Simulation summary

* sphalerite SeZn, substitutional P on the Zn site (P_Zn), q = +1, n_def = 1 × 10²⁰ cm⁻³, no scattering by free carriers: HSE06 (partly with r2SCAN force constants) + T-matrix and Boltzmann transport (remark: the same calculation in r2SCAN missed its lab check on dopants that give free carriers; the defect's scattering is probably a little low; from a small supercell, whose images affect the defect strongly; rough, as an atom is too loosely held to be harmonic) phonon thermal conductivity at room temperature with mean free paths limited to 20 nm by boundary scattering 3.00 W m-1 K-1, phonon thermal conductivity at room temperature with mean free paths limited to 100 nm by boundary scattering 4.63 W m-1 K-1, phonon thermal conductivity at room temperature with mean free paths limited to 1000 nm by boundary scattering 5.81 W m-1 K-1
* rutile SnO2 (space group P42/mnm), Co on Sn's site, neutral, 1 unpaired electron, 1e20 defects/cm³, averaged over directions: PBEsol (partly with r2SCAN force constants) + T-matrix and Boltzmann transport (remark: the same calculation in r2SCAN missed its lab check; leaves out scattering by the defect's spin or reorientation; sensitive to a small gap between the defect's levels) phonon thermal conductivity at room temperature with the defect's mass mismatch but unchanged force constants 35.2 W m-1 K-1, κ_lat at room temperature with the defect modeled as a pure force-constant perturbation 32.8 W m-1 K-1